{"formula": "the gas-phase dissociative electron attachment e⁻ + GeCl(NMe2) → Ge(NMe2) + Cl⁻", "xc": "CCSD(T)//ωB97X-D3(BJ)", "remark": "not checked against measurements", "thermochemical reaction threshold ΔE(0 K) [eV]": 0.64}